DFT-PBEsol predicts that Y₈FeSb₃Se₄ (R-3m) has a density of states within about 0.4 eV of the Fermi level of 0.527 states/eV per atom.
DFT-HSE06 gives a scandium dopant on a titanium site in TiAg₄ (C2/m) (1 in 6) a density of states within about 0.4 eV of the Fermi level of 0.382 states/eV per atom.
DFT-HSE06 predicts that Hf₅Si₃ (P6₃/mcm) has a density of states within about 0.4 eV of the Fermi level of 0.346 states/eV per atom.
DFT-PBEsol predicts that a neutral nitrogen monovacancy (site 4 of 5) in Ta₂NbV₂N₅ (P3m1) (40-atom cell) has a density of states within about 0.4 eV of the Fermi level of 0.275 states/eV per atom, a spin polarisation near the Fermi level of 4.52 %, a net spin moment of the cell of 0.474 μB and a largest spin moment on one atom of 0.127 μB.
DFT-HSE06 predicts that a neutral titanium monovacancy (site 1 of 3) in Ti₅Al₂N₃ (R-3m) (40-atom cell) has a density of states within about 0.4 eV of the Fermi level of 0.334 states/eV per atom.
DFT-r2SCAN predicts that an indium dopant on a gold site (site 1 of 2) in Ba₈RhAu₄ (R-3m) (1 in 8) has a density of states within about 0.4 eV of the Fermi level of 0.794 states/eV per atom.
r2SCAN+D3(BJ)-ATM predicts that Zn substituting for Mg (next to 2 Ag, 8 Mg and 2 Y) in Mg4YAg (Pmma) (1 in 16) has a density of states within about 0.4 eV of the Fermi level of 0.441 states/eV per atom.
DFT-r2SCAN predicts that LaTi₂Zn₉ (C2/m) has a density of states within about 0.4 eV of the Fermi level of 0.397 states/eV per atom, a spin polarisation near the Fermi level of -8.49 % and a largest spin moment on one atom of 1.200 μB.
DFT-PBEsol predicts that Ni₃W (Pm-3m) has a density of states within about 0.4 eV of the Fermi level of 1.483 states/eV per atom, a spin polarisation near the Fermi level of 20.29 %, a largest spin moment on one atom of 0.603 μB, a magnetocrystalline anisotropy (positive for an easy axis) of 0.000 meV/atom, a magnetocrystalline anisotropy per volume (positive for an easy axis) of 0.000 MJ/m³ and an orbital moment of the most magnetic element of -0.097 μB.
DFT-HSE06 gives a neutral Ag-on-Ni antisite (4-fold site) in AgNi5Te8 (I-4m2) (28-atom cell) a density of states within about 0.4 eV of the Fermi level of 0.499 states/eV per atom.
optB88-vdW predicts that an antimony dopant on a copper site in Pt₇Cu (Fm-3m) (1 in 4) (remark: doubtful) has a density of states within about 0.4 eV of the Fermi level of 1.111 states/eV per atom.
HISS gives B2 NiAl (Pm-3m) a density of states within about 0.4 eV of the Fermi level of 0.295 states/eV per atom.